First-principles data

Y₆BiO₁₂ (R-3), uniaxial strain ε = -2.4% along [0001]
functional: HSE06
calculated bandgap energy: 0.00 eV

MgPt₂Zn₃ (P6/mmm)
functional: HSE06
calculated bandgap energy: 0.00 eV